Calculated properties

Task: estimate the r²SCAN-D4//ωB97X-D3(BJ) result for the gas-phase dissociative ionization e⁻ + GaMe2(iPr-amd) → GaMe(iPr-amd)⁺ + CH3 + 2 e⁻ (iPr-amd: N,N'-diisopropylacetamidinato) (remark: not checked against measurements).
Answer: thermochemical threshold energy at 0 K 8.18 eV

Task: estimate the optB88-vdW//rev-vdW-DF2 result for the reaction HCOOH* → HCO* + OH* on Mo(321) precovered with 1.2 PhEt per nm² (1.67 nm² cell, PhEt: ethylbenzene) (remark: the same calculation in rev-vdW-DF2 missed its lab check on clean surfaces' barriers; any barrier to entering the layer is left out).
Answer: energy of the transition state relative to the gas-phase reactant -1.65 eV